At the DFT-r2SCAN level, Ir2Ba3O9 (space group R-3c) shows a Ba c-axis RMS displacement at 298 K of 0.112 Å, an rms displacement of Ba perpendicular to c at 298 K of 0.089 Å, an Ir c-axis RMS displacement at 298 K of 0.087 Å, an rms displacement of Ir perpendicular to c at 298 K of 0.069 Å, an O c-axis RMS displacement at 298 K of 0.107 Å and an rms displacement of O perpendicular to c at 298 K of 0.096 Å.